Formula & Space group & Theory & Result \\
\hline
PtPdAgAl & P4mm, #99 & optB88-vdW & density of states within about 0.4 eV of the Fermi energy 0.269 states/eV per atom \\
Ta4MoC4 & I4/m, #87 & r2SCAN & density of states within about 0.2 eV of the Fermi energy 0.241 states/eV per atom \\